gaseous i-C3F7OCH3, name: heptafluoroisopropyl methyl ether by G0W0@ωB97X-D3(BJ)//ωB97X-D3(BJ) (remark: not checked against measurements) -> binding energy of occupied level 16 (counted from the highest, with levels of like energy grouped) 20.6 eV, binding energy of occupied level 17 (counted from the highest, with levels of like energy grouped) 21.1 eV, binding energy of occupied level 18 (counted from the highest, with levels of like energy grouped) 21.4 eV, binding energy of occupied level 19 (counted from the highest, with levels of like energy grouped) 22.6 eV, binding energy of occupied level 20 (counted from the highest, with levels of like energy grouped) 23.9 eV, binding energy of occupied level 21 (counted from the highest, with levels of like energy grouped) 24.5 eV